First-principles data

1. claudetite I (As2O3): PBE+D3(BJ) formation energy -1.2 eV/atom [lab value: formation enthalpy -312.8 kcal/mol for As4O6 (monoclinic, 298 K)]
2. B1 AgCl, (001) facet, 8.2 Å thick layer: PBE electron affinity 4.4 eV [lab value: AgCl (Fm-3m): electron affinity 3 eV]
3. zinc-blende GaSb in F-43m, (110) surface, 11.0 Å film: PBE calculated smallest direct gap 0.630 eV [lab value: bulk GaSb (zincblende, F-43m): band gap 0.73 eV (300 K)]
4. ilmenite CdSnO3 in R-3, no. 148: PBEsol volume 13 Å³/atom
5. GaAlO3 in Cm, no. 8: SevenNet-l3i5 (machine-learned potential) volume 10 Å³/atom
6. W2Mo5 in C2/m, (001) surface, 15.5 Å film: r2SCAN density of states within about 0.2 eV of the Fermi level 0.673 states/eV per atom
7. ordered Ge1.5Si1.5N4 in C2, no. 5, neutral v_Ge center (site 2 of 2), supercell of 28 atoms: PBEsol (remark: doubtful) largest spin moment on one atom 0.459 μB
8. ordered CoAs0.5Sb0.5 in Cm, no. 8, (010) facet, 16.4 Å thick layer: LDA work function 5.0 eV
9. ZrS in P63/mmc, no. 194, (10-10) facet, 5.8 Å thick layer: r2SCAN+SOC work function 3.4 eV
10. Fe2CoNi in P4/mmm, no. 123, (110) facet, 8.2 Å thick layer: AM05 density of states within about 0.2 eV of the Fermi level 0.840 states/eV per atom, spin polarisation near the Fermi level -63.64 %, largest spin moment on one atom 2.917 μB
11. MoSSe in Cm, sheet, 1 layer: PBE+D3(BJ) mean distance to the nearest neighbour 2.442 Å, height between the outermost atoms 3.532 Å, lattice constant a 3.216 Å, lattice constant b 11.12 Å
12. MnPd2 in Pnma, no. 62, Cr_Mn center, 1/8 substitution: PET-OMat-S (machine-learned potential) substitution energy 0.8 eV
13. YSc4N5 in R-3m, no. 166: LDA calculated gap between filled and empty levels 0.000 eV
14. Cu3Sn in P63/mmc, (0001) surface, 4.2 Å film: LDA work function 4.8 eV
15. Mn3Ir in P63/mmc: PBE volume 12 Å³/atom
16. ordered Hf0.5Zr0.5S2 in P2/m, no. 10, two-dimensional structure, 3L: PBE+D3(BJ) cleavage energy 0.4 J/m2
17. HfTi2N3 in P-3m1, no. 164, Na_Hf center, 1/4 substitution: SevenNet-l3i5 (machine-learned potential) substitution energy 2.6 eV
18. ordered TiS1.5Se0.5 in P3m1, no. 156: LDA density of states within about 0.4 eV of the Fermi level 0.255 states/eV per atom
19. fluorite-type CoSi2 in Fm-3m, neutral Si interstitial, 24-atom cell: PBEsol density of states within about 0.4 eV of the Fermi level 0.215 states/eV per atom
20. Cu, (111) film, about 10 Å thick, with Ni for the outermost Cu: PBE work function 5.1 eV
21. PdFe3 in Fm-3m, no. 225: PBEsol density of states within about 0.2 eV of the Fermi level 0.933 states/eV per atom, mean Fermi velocity 2.570 10⁵ m/s, spin polarisation near the Fermi level -70.16 %, largest spin moment on one atom 2.894 μB
22. ordered Zr0.5Ti0.5O2 in Pmn21, no. 31, (100) facet, 5.9 Å thick layer: PBE+U ionization potential 7.3 eV
23. In4AlP3As2 in Cm, no. 8, neutral v_P center (next to 1 Al and 3 In), supercell of 30 atoms: PBEsol calculated gap between filled and empty levels 0.000 eV
24. Y3BiO4S2 in Amm2, no. 38: TPSS (remark: doubtful) hole mass (harmonic mean over directions) 1.374 m_e